HSE gives Sr2GeO4 (I4/mmm) a calculated band gap of 4.66 eV.